silicon-doped HfO2, monoclinic P21/c polymorph, 9.38% cation-site doping (fully relaxed Hf29Si3O64 supercell, one special quasi-random structure) was studied in DFT-PBEsol, where its orientationally averaged static dielectric constant, clamped cell equals 18.1, its lowest eigenvalue of the clamped static dielectric tensor equals 15.6, its intermediate principal static κ at fixed strain equals 18.1 and its highest principal static relative permittivity at constant strain equals 20.6.
Within ωB97M-V//ωB97X-D3(BJ), gaseous Ir(OAc)3⁺ (cation of: tris(acetato)iridium) is found to have a spin multiplicity of the ground state of 2.
a free-standing (001) slab of polar orthorhombic (Pca21) Hf0.5Zr0.5O2 with 4 cation layers (spontaneous polarization along c, Hf and Zr on alternating atomic planes, 1 F⁻ per 26 Å² added at the positive surface with an equal number of O exchanged for F at the negative one) was studied in HSE06 on r²SCAN+rVV10 geometries (remark: not checked against measurements; the k-mesh can miss a band edge), where its surface ionization energy at the positive end of the polarization equals 7.12 eV, its IE of the P⁻ face equals 8.14 eV, its depth of the conduction band minimum below the vacuum level of the positive polar face equals 2.27 eV, its E_vac − E_CBM at the negative polar face equals 3.29 eV and its calculated Eg (counting any surface states) equals 4.85 eV.
an isolated neutral F–Mn atom pair (lowest electronic state found, unrestricted calculation) was studied in scalar-relativistic r²SCAN, where its ⟨S²⟩ at 0.4 Å equals 6.00, its ⟨S²⟩ at 0.45 Å equals 0.00, its ⟨S²⟩ at 0.5 Å equals 0.00, its ⟨S²⟩ at 0.6 Å equals 2.00, its ⟨S²⟩ at 0.7 Å equals 2.00 and its ⟨S²⟩ at 0.8 Å equals 0.00.
Hf(NMe2)4 adsorbed on fluorinated β-Ga2O3(010), with 2.9 terminal F and 8.7 bridging F per nm² (associative (non-dissociative) adsorption at 0.73 nm⁻²) was studied in RPBE-D3//r²SCAN+rVV10 (remark: not checked against measurements; the surface is metastable, as it has a lower form; a bond of the surface opens), where its adsorption energy (negative if bound) equals -3.06 eV.
A surface N atom (bonded to 2 H and Si; 0.4 Å below the surface's top heavy atom; one of 4 alike) of α-cristobalite SiO2(101) slab carrying 4.9 NH2 per nm² of surface was studied in r²SCAN+rVV10 (remark: one of several forms of this termination; the surface is metastable, as it has a lower form), where its shortest N-H bond distance equals 1.01 Å, its longest N-H bond distance equals 1.02 Å and its nitrogen–silicon bond length equals 1.71 Å.
Within rev-vdW-DF2//r²SCAN+rVV10, the reaction Hf(MeCp)2Me(OMe) → Hf(MeCp)2(OMe)* + Me* (Hf(MeCp)2Me(OMe) = methoxo(methyl)bis(methylcyclopentadienyl)hafnium) on Cu2O(100) with 5.6×10¹⁴ cm⁻² bridging OH (copper native oxide model) (slab cell with a surface area of 1.43 nm²) (remark: not checked against measurements) is found to have an energy of the adsorbed products relative to the separated reactants of -1.17 eV.
Within r²SCAN on HSE06 geometries, a Ga vacancy adjacent to W replacing In in InGaZnO4 (P2/m) (Ga and Zn ordered in rows, charge +2, spin 1, on the In site with 6 O at a mean 2.19 Å, about C1 symmetry, nucleus: O with 1 Ga at 1.88 Å and 1 Zn at 1.98 Å, 3.6 Å from the atom with the most spin) (remark: in a test radical the isotropic part was over 25% off the all-electron value) is found to have an isotropic part of the ¹⁷O hyperfine tensor of -44.7 MHz and an anisotropic part b of the ¹⁷O hyperfine interaction (A∥ = a_iso + 2b) of -54.1 MHz.
Within DFT-r2SCAN, Sn replacing Si in zinc blende Ge0.5Si0.5 (ordered cell, neutral defect) is found to have a Sn-Ge bond length (4 nearest Ge atoms) of 2.58 Å and a harmonic tin–germanium stretch constant for the 4 closest germanium atoms of 7.6 eV/Å².
Within rev-vdW-DF2, the surface reaction NH2_ads + O_ads → NH_ads + OH_ads on Si-terminated TaSi2(10-12) (remark: not checked against measurements; the surface itself rearranges) is found to have a ΔE_rxn (species adsorbed separately) of 0.48 eV.
the MoI3 + SiH3I abstraction channel of the gas-phase MoI4 + SiH3 reaction was studied in r²SCAN-D4//ωB97X-D3(BJ) (remark: the same calculation in ωB97M-V missed its lab check on activation energies), where its ΔH‡ for the quartet channel at T = 298 K referenced to the isolated reactants equals -42.7 kJ mol⁻¹.
Within RPBE + defect scattering theory, C substituting for Mo in an off-center position in Mo5Si3 (I4/mcm) (Mo-16k site) (remark: not checked against measurements) is found to have an average residual resistivity per at.% over crystal directions, dilute limit of 48.1 μΩ cm per at.%.